DFT (PBEsol) gives Ti3VRu2Si4 [Amm2] an average volume per atom of 14.0 A^3/atom.